DFT results

tetragonal ZnBaAsF (No. 129) by r2SCAN → volume per atom 21.4 Å³ per atom
monoclinic Ir7Ta2B (No. 12) by PBE → total magnetic moment per atom 0.00 μB per atom